Simulation summary

We ran r²SCAN on AgCsSeF6 (P312) and found that its average volume per atom is 21.4 A^3/atom. We ran GGA-PBEsol on FeCe3N (Pm-3m) (remark: not the ground state) and found that its bulk modulus B is 81 GPa. When InAl3P3As (Pm) is calculated with HSE (remark: without LO-TO splitting), the highest optical phonon frequency at Γ is 443 cm-1. When Lu3MgO (Pmmm) (constrained to the MgSc3O lattice) is calculated with GGA-PBEsol, the electronic density of states near the Fermi level (within about 0.2 eV) is 0.654 states/eV per atom, the orientationally averaged unscreened plasma frequency is 4.187 eV and the direction-averaged ρλ is 12.62 10⁻¹⁶ Ω m². We ran HSEsol on In4P3Sb (R3m) and found that its average volume per atom is 27.1 A^3/atom. When Ca5SrP3At3 (Cm) (P = 6 GPa) is calculated with r²SCAN (remark: without LO-TO splitting), the highest optical phonon frequency at Γ is 310 cm-1. When delafossite InAgO2 (R-3m) (-1% strain applied along the [11-20] axis) is calculated with WC, the elastic strain energy is 0.572 meV atom⁻¹ and the uniaxial tensile stress (negative in compression) is -1.235 GPa. When Na4KBr5 (R-3m) is calculated with GGA-PBEsol, the bulk modulus B is 20 GPa.